With HSE06, we obtain for CoFeBi2O8 (space group Cmmm, No. 65) a net magnetization of 0.41 μB/atom. With SG4, we obtain for NaMg2AlSe4 (space group I-42m, No. 121) an elastic stiffness c13 of 36.65 GPa, an elastic stiffness c33 of 30.68 GPa, an elastic stiffness c44 of 20.00 GPa, a Voigt-Reuss-Hill Poisson ratio ν_VRH of 0.367, a longitudinal sound velocity v_l (polycrystalline) of 3.812 km s⁻¹ and a polycrystalline transverse sound velocity of 1.745 km s⁻¹.